{"formula": "Zr8Rh2CuAg intermetallic", "sg": "#47", "case": "1 + 1 superlattice", "xc": "WC", "density of electronic states g(E) within roughly 0.4 eV on either side of the Fermi level [states/eV per atom]": 0.688}
{"formula": "yttrium lutetium tantalum nitride YLuTa2N4", "sg": "#164", "case": "1 + 1 superlattice", "xc": "r2SCAN", "enthalpy of formation [eV atom⁻¹]": -1.71}